compound  space group  functional  result  measured
Co8H  No. 164  r2SCAN  net moment 1.55 μB per atom  -
half-Heusler LiMgP  -  HSEsol  net moment 0.00 μB per atom  -
RbHoF4  P6/mmm  r²SCAN+rVV10  energy of formation -3.98 eV per atom  -
Na3BiO4  No. 13  PBE  density 5.20 g/cm³; energy above competing phases -63 meV/atom; cohesive energy 3.65 eV/atom  -
RbAg2F7  No. 62  HSE06  theoretical band gap 2.52 eV  -
ZnSiP2  No. 115  r²SCAN+rVV10  volume 18.7 Å³ per atom  -
Cu3FeF6  No. 148  r²SCAN+U  net moment 0.00 μB per atom  -
ZnAl2S4  No. 160  r²SCANh  theoretical least direct gap 1.87 eV; density 2.99 g/cm³; energy above competing phases 125 meV/atom  ZnAl2S4 (wurtzite, P63mc): density = 2.65 g/cm³ (direct experimental density, not x-ray)